Calculated properties

Si$_2$N$_2$O (disilicon dinitride oxide), lattice Si atom given an initial recoil energy, sinoite structure, axes c < b < a, bonded to 3 N and 1 O, 200-atom cell at 0 K, recoil about 3° off [100] and 59° from pointing at a bonded neighbour, passing 1.5 Å from the N atom 0.9 Å ahead, single trajectory at 51.4 eV by r²SCAN (remark: not checked against measurements) => potential energy over the perfect crystal's (at the trajectory's highest frame) 39.05 eV
monoclinic zirconium oxide, lanthanum–nitrogen defect pair (La$_\text{Zr}$–N$_\text{O}$), charge -1, spin 1/2, on the O site with 4 Zr at a mean 2.21 Å, about C1 symmetry, nucleus: Zr with 6 O at 2.06 to 2.26 Å and 1 N at 2.28 Å, 2.28 Å from the atom with the most spin by PBEsol on HSE06 geometries (remark: this charge is never the stable one; the isotropic part is numerically unsure by about 3 MHz; the isotropic part lacks core polarization) => isotropic ⁹¹Zr hyperfine coupling a 8.29 MHz
a-SiO$_2$ with 4.1 surface OH sites per nm², band of the Si-O stretch of OH bonded to Si (mixed with the motion of the slab's own bonds; the lower in wavenumber of 2 such; one mode per cell) at the reacting site before the step O-H* + SiH2I2 → O-SiH2I* + HI, cell area 1.5 nm² by r2SCAN+rVV10 (remark: one small patch, and a learned potential made the glass; less sure, as it couples to atoms that were held) => share of the named motion in the band 76 %
wurtzite aluminium nitride, oxygen–yttrium defect pair (O$_\text{N}$–Y$_\text{Al}$), 0 charge state, S = 1/2, symmetry close to C1 by DD-PBE0 on HSE06 geometries (remark: this charge is never the stable one) => net spin on all the Al atoms 0.43 electrons, net spin on all the N atoms 0.27 electrons, net spin on all the O atoms 0.08 electrons, net spin on all the Y atoms 0.23 electrons
bare 4H-SiC(11-20), C atom (bonded to H and 2 C, and to C of the surface) of intact adsorbed aniline, coverage 0.93 per nm² by PBEsol ΔSCF on r2SCAN+rVV10 geometries => core-level C 1s binding energy (from the vacuum level of the adsorbate-free surface, calibrated to one measured line) 290.82 eV, core-level C 1s binding-energy shift (relative to the substrate's own line) 2.72 eV
interstitial O defect in the near-interface region of a HfO$_2$/SiO$_2$/Si$_{0.5}$Ge$_{0.5}$(001) stack with the Si$_{0.5}$Ge$_{0.5}$ strained to match Si, 0.8 Å into amorphous SiO$_2$ from interface 1, the upper Si$_{0.5}$Ge$_{0.5}$(001) face against SiO$_2$, bonded to 2 Si at charge 0 and to 2 Si at charge -2 by HSE06 (remark: one site in one model; includes a wider rearrangement of the stack; its rebonding leaves an atom further out short of a bond; not converged with the cell's size; its depth differs with its charge; this method missed its lab check; includes rebonding) => vertical level above valence band of Si0.5Ge0.5 (charge -1 to -2) 1.17 eV, relaxation energy after the vertical transition (charge -1 to -2) 0.43 eV, mass-weighted displacement ΔQ between the charge states (-1/-2) 31.4 amu^½ Å
wurtzite zinc monoxide (P6$_3$mc, no. 186), platinum on the zinc site, charge -1, spin 1/2, about Cs symmetry, nucleus: Zn with 4 O at 1.98 to 1.99 Å, 2.85 Å from the atom with the most spin, mean of 2 alike by HSE06 (remark: the isotropic part lacks core polarization) => principal ⁶⁷Zn hyperfine value (smallest in size) -3.97 MHz, principal ⁶⁷Zn hyperfine value (middle in size) -6.26 MHz, principal ⁶⁷Zn hyperfine value (largest in size) -8.43 MHz
c-indium sesquioxide, molybdenum–hydrogen defect pair (Mo$_\text{In}$–H$_\text{i}$), In site with O coordination number 6 and average bond distance 2.19 Å, supercell moment 1 μB for charge +3, 2 μB for charge +2 by DD-r2SCAN + one-dimensional multiphonon theory with HSE06 coupling (remark: a lower electronic state was found; the pair isn't bound at some charges; from an extrapolated curve; such values missed their lab check badly, and real capture can be far faster) => direct multiphonon capture cross-section at 300 K (electron capture at charge +3) 1.1e-13 cm²
BCl on the (100) surface of rhodium by rev-vdW-DF2 (remark: this method missed its lab check) => formation energy (against BH3(g), HCl(g) and H2(g)) -3.16 eV
amorphous gallium-zinc oxide (1:5 Ga:Zn), O atom (bonded to 1 Ga and 3 Zn; 2.99 Å from the defect) at an O vacancy (charge 0; the missing O was bonded to 1 Ga and 2 Zn; nearest metals Ga at 1.5 Å, Zn at 1.5 Å, Zn at 1.8 Å, Ga at 3.1 Å and Zn at 3.2 Å) by r²SCAN (remark: such values missed their lab check; a learned potential made the glass) => quadrupole coupling C_Q of ¹⁷O -1.49 MHz, field-gradient asymmetry η 0.49
FeF$_3$(01-12) slab at its fivefold-coordinated site, reaction Fe(CH3)2* + F* → Fe vacancy + FeF(CH3)2(g) at a top Fe atom (originally bonded to 5 F), 1.33 nm² surface cell by rev-vdW-DF2//r2SCAN+rVV10 (remark: not checked against measurements; a state may be metastable; its electronic state is in doubt) => desorption energy of the etch product 3.28 eV
a-InGaZnO (In:Ga:Zn = 1:3:6), O atom (neighbours Ga at 1.83 Å (which has 4 O), Zn at 1.89 Å (4 O), In at 2.08 Å (3 O); 3.51 Å from the defect) at an O vacancy holding one H (charge 0; as H on metal; the missing O was bonded to 4 Zn; nearest metals Zn at 1.8 Å, Zn at 2.2 Å, Zn at 2.8 Å, Zn at 2.9 Å and In at 3.4 Å) by r²SCAN (remark: not checked against measurements; a learned potential made the glass; it may ionize in a larger cell; this form is never the stable one in HSE06) => isotropic ¹⁷O hyperfine coupling -97.0 MHz, principal ¹⁷O hyperfine value (smallest in size) -86.0 MHz, principal ¹⁷O hyperfine value (middle in size) -86.0 MHz, principal ¹⁷O hyperfine value (largest in size) -120 MHz
(110)-oriented molybdenum with 10.7 × 10¹⁴ nitrogen atoms/cm² added to its bare surface, recoil ejection of N from the surface, outward normal impulse on the nitrogen atom, bound to the surface via 3 molybdenum neighbors and recessed 0.33 Å from the highest atom, 0.84 nm² simulation cell at 0 K by r2SCAN molecular dynamics (remark: not checked against measurements) => outward kinetic energy left to the N once it has escaped (estimated after a recoil of 10.2 eV) 0.56 eV
clean m-HfO$_2$(001), C atom (bonded to H and 2 C) of intact adsorbed hexafluoroacetylacetone (enol), adsorption density 0.95 nm⁻² by PBEsol ΔSCF on r2SCAN+rVV10 geometries (remark: not checked against measurements; the surface is metastable, as it has a lower form; at best metastable, as a reacted form is lower; a bond of the surface opens) => core-level C 1s binding-energy shift (relative to C bonded to H and 2 C in gaseous Hhfac) -1.38 eV
Co(CO)$_3$(NO)/CH$_3$CH$_2$OH thermal ALD process for Co on Co(0001), doses: 10 Pa for 2 s then 100 Pa for 10 s, with 5 s purges by a mean-field microkinetic model on r2SCAN+rVV10//rev-vdW-DF2 (worse than guessing on published processes) (remark: this model missed its lab check; the model has no sink for the precursor's carbon, so any that stays limits growth) => lowest temperature of the ALD window (scanned from 50 to 400 °C) 200 °C
CoSi2 (Fm-3m), randomly placed Co atoms on Si sites, 12.1 per 100 lattice sites, or 18% of the Si sites, begun with parallel moments, atoms at rest, averaged over directions, two spin channels in parallel by LDA + Kubo-Greenwood on PBEsol geometries (remark: spin mixing could raise it) => residual resistivity 177 μΩ cm, residual resistivity per defect concentration 15 μΩ cm per % of sites